Computed values

[DD-PBE0 on HSE06 geometries] 4H-carborundum [P6_3mc, No. 186], Sc(Si)-Sc(Si) complex, 4H polytype, charge -1, spin 1/2, on the quasi-cubic site of Si and the quasi-cubic site of Si, about C1 symmetry, nucleus: C with 4 Si at 1.87 to 1.90 Å, 2.85 Å from the atom with the most spin: isotropic ¹³C hyperfine coupling constant = 12.2 MHz, ¹³C anisotropic hyperfine parameter b (A∥ = a + 2b) = 7.60 MHz, site spin magnetisation (Voronoi-cell integration) = 0.066 electrons
[DD-PBE0 on HSE06 geometries] cubic diamond (carbon), O(C)-B(C) complex, charge -2, spin 1/2, about C1 symmetry, nucleus: C with 4 C at 1.47 to 1.55 Å, 1.47 Å from the atom with the most spin, the higher in isotropic coupling's size of 2 such: isotropic ¹³C hyperfine coupling constant = -24.1 MHz, ¹³C anisotropic hyperfine parameter b (A∥ = a + 2b) = 1.03 MHz, site spin magnetisation (Voronoi-cell integration) = -0.003 electrons